Q: What does DFT-r2SCAN give for boron at the Σ13 (431)[-111] symmetric tilt boundary of body-centered cubic W (area per solute atom of 1.02 nm²) (remark: this method missed its lab check)?
A: The E$_{seg}$ at the most stable segregation site, relative to an interstitial site in bulk W (negative if bound) is -3.31 eV.